Calculated properties

We ran HSE06 on CdVO3 (space group Cmcm) and found that its bulk modulus is 109 GPa.
When HfPt4Se9Te (space group No. 156) (+1.6% biaxial strain in the (0001) plane) is calculated with r2SCAN+rVV10+SOC, the density of states within about 0.4 eV of the Fermi level is 0.250 states/eV per atom, the energy relative to the unstrained cell is 5.771 meV/atom and the mean in-plane stress, positive in tension is 2.542 GPa.
When Au3P2 (space group No. 115) is calculated with MACE-MPA-0 (machine-learned potential) (remark: doubtful: the cell is unstable against strain in DFT), the elastic constant C11 is 138.7 GPa, the elastic constant C12 is 101.1 GPa, the elastic constant C13 is 86.49 GPa, the elastic constant C33 is 122.1 GPa and the elastic constant C44 is -28.64 GPa.
We ran vdW-DF2 on La6MnZnN2 (space group No. 139) (+2.4% biaxial strain in the (110) plane, other dimensions held) and found that its density of states within about 0.2 eV of the Fermi level is 1.029 states/eV per atom, its spin polarisation near the Fermi level is -8.04 % and its largest spin moment on one atom is 3.877 μB.
When SrCdO2 (space group Pnma) is calculated with PBEsol, the computed band gap is 0.8 eV.
We ran SCAN on IrRuGe4 (space group No. 123) (remark: doubtful: it includes the strain energy of another functional's geometry) and found that its formation energy is -0.2 eV per atom.
When Zr3IrCoNiAl3 (space group P-6) is calculated with HSE06 (remark: doubtful: it relaxed to a cell whose proportions differ from the given one's by over 8%), the formation energy is -0.8 eV per atom.
When InGa5Se5S (space group Cm) (at 3 GPa) is calculated with r2SCAN+D3(BJ), the longest distance from Se to its first shell of neighbours is 2.608 Å and the change in volume is -7.534 %.
We ran LDA on TaNb2Mo5 (space group No. 139) and found that its formation energy is -0.1 eV per atom.
When KNaTl2Cl4 (space group P2/m) is calculated with MACE-MPA-0 (machine-learned potential), the shear modulus (Hill average) is 8.07 GPa, the Young's modulus (Hill average) is 21.17 GPa, the Poisson's ratio (Hill average) is 0.311, the longitudinal speed of sound in a polycrystal is 2.710 km/s, the transverse speed of sound in a polycrystal is 1.419 km/s and the elastic Debye temperature is 149.3 K.
We ran r2SCAN+rVV10 on ordered Sn0.4Si0.6 (space group No. 8) and found that its volume is 25 Å³ per atom.
When Cs2GeF2Cl4 (space group No. 139) (at 3 GPa) is calculated with PBEsol, the mean electronic relative permittivity is 2.992, the long-wavelength refractive index (mean over directions) is 1.730 and the birefringence (extraordinary less ordinary index) is -0.082.